Computed values

compound, symmetry, system, theory, remark, electron effective mass [mₑ], measured
HgI2Cl, "P1, no. 1", -, "HSE06 with spin-orbit coupling where it matters, over all directions", -, 1.17, -
β-GaAlO3, -, -, "r2SCAN, without spin-orbit coupling, over all directions", -, 0.36, -
CsSm5Te8, "C2/m, no. 12", -, "HSE06 with spin-orbit coupling where it matters, over all directions", without spin-orbit coupling, 0.49, -
Ba2Ge2Te5, "Pna21, no. 33", -, "HSE06 with spin-orbit coupling where it matters, over all directions", -, 0.53, -
Ti3SnO8, P-4m2, -, DFT-r2SCAN, -, 0.80, -
PbBiHfO4Cl, "P21/c, no. 14", -, "r2SCAN+rVV10, without spin-orbit coupling, over all directions", -, 0.34, -
Zn3Se2Cl2, P-4m2, -, DFT-r2SCAN, -, 0.24, -
mercury telluride, "Pnma, no. 62", carriers: electrons, "HSE06 with spin-orbit coupling where it matters, over all directions", -, 0.23, "HgTe (F-43m): electron mass = 0.029 m_e (2e+15 carriers per cm³, bulk)"
ScTeI, "Pmmn, no. 59", -, "HSE06 with spin-orbit coupling where it matters, over all directions", -, 0.93, -
Al2GeSiTe2, R3m, -, "HSE06 with spin-orbit coupling where it matters, over all directions", -, 0.58, -
NaAgGaAlO4, "P21, no. 4", -, "r2SCAN+rVV10, without spin-orbit coupling, over all directions", -, 0.39, -
bismuth oxide, "I-43d, no. 220", -, "HSE06 with spin-orbit coupling where it matters, over all directions", -, 4.33, -
Mg2TiS4, "Imma, no. 74", -, "HSE06 with spin-orbit coupling where it matters, over all directions", -, 0.72, -
arsenolite (arsenic trioxide), "Fd-3m, no. 227", -, "HSE06 with spin-orbit coupling where it matters, over all directions", -, 1.76, -
Hf3SnO8, Immm, -, "r2SCAN, without spin-orbit coupling, over all directions", -, 0.57, -
Pb12Bi2Se15, I4/m, -, "r2SCAN+rVV10, without spin-orbit coupling, over all directions", -, 0.27, -